First-principles data

According to r²SCAN+rVV10, As2 Ba3 Bi2 Pd4 [P-3m1] has a calculated bandgap energy of 0.00 eV.
According to r²SCAN+rVV10 shifted to the HSE06 gap, F5 Sb1 [C2/c] has a long-wavelength refractive index of 1.49, a high-frequency dielectric constant of 2.22, an optical constant n at 589 nm of 1.50, a birefringence Δn at long wavelengths of 0.027, a Δn at 589 nm of 0.029 and a V-number of 72.